tetragonal AgCu2Pt (P4/mmm, No. 123) by EAM (force field) -> elastic constant C11 189.4 GPa, elastic constant C12 22.07 GPa, elastic constant C13 110.1 GPa, elastic constant C33 195.9 GPa, elastic constant C44 63.89 GPa
rhombohedral H4HfSn (R-3m, No. 166) by PET-MAD-S 1.6 (machine-learned potential) -> elastic constant C11 119.2 GPa, elastic constant C12 73.91 GPa, elastic constant C13 23.33 GPa, elastic constant C33 89.92 GPa, elastic constant C44 -249.9 GPa, highest zone-centre vibration of the computed cell 1369 cm⁻¹
cubic BLi2Sb (Fm-3m, No. 225) by PET-OMat-S (machine-learned potential) -> elastic constant C11 36.59 GPa, elastic constant C12 44.96 GPa, elastic constant C44 8.65 GPa, highest zone-centre vibration of the computed cell 329.4 cm⁻¹
Li4ZnFeO4 (P-3m1), 1 + 1 superlattice by PET-OMat-S (machine-learned potential) -> elastic constant C11 160.2 GPa, elastic constant C12 117.2 GPa, elastic constant C13 62.30 GPa, elastic constant C33 164.4 GPa, elastic constant C44 39.83 GPa